Computed values

H2PO4⁻-induced splitting of the Si–N bond of the water-solvated silicon nitride cluster Si(NH2)(OH)2-N(SiH3)2, with 3 extra explicit water molecules and 1 M etchant, via an associative route / ωB97M-V/SMD//B3LYP-D4 (remark: this method missed its lab check; the change with temperature is unreliable; probably overstates the barrier, as another protonated group would leave first; ωB97M-V's Si-N barriers are far below those from measured etch rates) / Gibbs free energy barrier at 80 °C (largest rise from the reactants or any preceding minimum): 40.4 kJ mol⁻¹ / decadic logarithm of the Eyring–Polanyi rate per bond in s⁻¹ at 80 °C with etchant at 1 mol dm⁻³: 6.9 / Gibbs free energy barrier at 160 °C (largest rise from the reactants or any preceding minimum): 55.1 kJ mol⁻¹ / decadic logarithm of the Eyring–Polanyi rate per bond in s⁻¹ at 160 °C with etchant at 1 mol dm⁻³: 6.3
Si-Ge bond oxidation by H2O2 + NH3 in water (SiGe, cluster model Si(GeH3)3-GeH3), 1 mol dm⁻³ preassociated etchant, 3 further water molecules treated explicitly, oxidation in more than one elementary step / ωB97M-V/SMD//B3LYP-D4 (remark: this method missed its lab check; the change with temperature is unreliable; ωB97M-V's barriers for Ge and SiGe are far above those from measured etch rates) / Gibbs free energy barrier at 80 °C (largest rise from the reactants or any preceding minimum): 109.5 kJ mol⁻¹ / log₁₀(k_TST/s⁻¹) per bond (80 °C, [preassociated etchant] = 1 M): -3.3